Compound	Case	Functional	Result
transition state of the gas-phase protolysis Nb((CH3)3CN)(N(CH3)2)3 + CH3CH(CH3)OH → Nb(CH3CH(CH3)O)((CH3)3CN)(N(CH3)2)2 + HN(CH3)2	on the singlet potential energy surface	ωB97X-D3(BJ)	Nb-N distance (breaking bond) 2.18 Å; Nb-N Mayer bond order (breaking bond) 0.65; H-O distance (breaking bond) 1.11 Å; H-O Mayer bond order (breaking bond) 0.62; Nb-O distance (forming bond) 2.28 Å; Nb-O Mayer bond order (forming bond) 0.45
the product complex of the gas-phase protolysis Nb(N(CH3)2)5 + HCl → Nb(N(CH3)2)4Cl + HN(CH3)2	singlet	ωB97X-D3(BJ)	Nb-N distance (bond that the reaction breaks) 2.48 Å; Nb-N Mayer bond order (bond that the reaction breaks) 0.30; H-Cl distance (bond that the reaction breaks) 2.45 Å; H-Cl Mayer bond order (bond that the reaction breaks) 0.04; Nb-Cl distance (bond that the reaction forms) 2.52 Å; Nb-Cl Mayer bond order (bond that the reaction forms) 0.93